DFT (r2SCAN) run on TiFeSb in F-43m, no. 216, no spin finished: bulk modulus = 149 GPa
DFT (r2SCAN) run on SmNbSi in P4/nmm, no. 129 finished: bulk modulus = 98 GPa
DFT (r2SCAN) run on Hf2NiP in P21/m finished: bulk modulus = 176 GPa
r2SCAN+U run on Y7GaCr8Te8O48 in P-1, no. 2 finished: bulk modulus = 163 GPa
DFT (r2SCAN) run on LaAu3 in P63/mmc, no. 194 finished: bulk modulus = 85 GPa
r2SCAN+rVV10 run on Ca2CuGa in Pmc21, no. 26 finished: bulk modulus = 41 GPa
r2SCAN+rVV10 run on Zr2Fe3Al in P63/mmc, no. 194 finished: bulk modulus = 133 GPa
r2SCAN+rVV10 run on InSiTe3 in P-31m finished: bulk modulus = 27 GPa